First-principles data

Crystal & Space group & Method & Remark & Result \\
\hline
rock-salt cadmium sulfide & Fm-3m & HSE06+SOC & - & undoped Seebeck coefficient (900 K) -184 μV/K \\
Ag$_{2}$ZnSnTe$_{2}$S$_{2}$ & Fmm2 & r2SCAN+SOC & The undoped crystal's own electrons and holes change the coefficient by 10 μV/K or more up to 10²⁰ per cm³ at 300 K, up to 10²⁰ at 600 K and up to 10²⁰ at 900 K, and the second set's often at heavier doping and lower temperature too. Those values hang on the overlap, and on giving electrons and holes the same relaxation time. r2SCAN can close a real gap. HSE06 gives these bands a gap of 0.24 eV & undoped Seebeck coefficient (a, 300 K) 102 μV/K; undoped Seebeck coefficient (a, 600 K) 134 μV/K; undoped Seebeck coefficient (a, 900 K) 136 μV/K; undoped Seebeck coefficient (b, 300 K) -64 μV/K; undoped Seebeck coefficient (b, 600 K) -129 μV/K; undoped Seebeck coefficient (b, 900 K) -164 μV/K \\
YCu$_{2}$ScTe$_{4}$ & P2/m & HSE06+SOC & - & undoped Seebeck coefficient (best conducting, 300 K) 281 μV/K; undoped Seebeck coefficient (best conducting, 600 K) 140 μV/K; undoped Seebeck coefficient (best conducting, 900 K) 113 μV/K; undoped Seebeck coefficient (second, 300 K) -282 μV/K; undoped Seebeck coefficient (second, 600 K) -98 μV/K; undoped Seebeck coefficient (second, 900 K) -25 μV/K \\
AgGaTeSe & I2$_{1}$2$_{1}$2$_{1}$ & HSE06+SOC & - & undoped Seebeck coefficient (a, 600 K) -650 μV/K; undoped Seebeck coefficient (a, 900 K) -446 μV/K; undoped Seebeck coefficient (b, 600 K) -711 μV/K; undoped Seebeck coefficient (b, 900 K) -469 μV/K; undoped Seebeck coefficient (c, 600 K) -700 μV/K; undoped Seebeck coefficient (c, 900 K) -484 μV/K \\